When the 14 O atoms (those within 4 Å of the defect) at an O vacancy (charge 0; the missing O was bonded to 3 In and 1 Zn; nearest metals Zn at 1.6 Å, In at 2.0 Å, In at 2.0 Å, In at 2.9 Å and In at 3.1 Å) in amorphous In-Zn oxide (In:Zn = 1:1) is calculated with r²SCAN (remark: not checked against measurements; a learned potential made the glass), the mean O 1s binding energy shift in the initial-state approximation, relative to the same atoms without the defect is 0.05 eV.